First-principles data

Task: estimate the rev-vdW-DF2 result for KRhTeSe in No. 160 (remark: doubtful: it includes the strain energy of another functional's geometry).
Answer: energy of mixing from KRhSe2 and KRhTe2 in the R-3m structure 4.048 meV/atom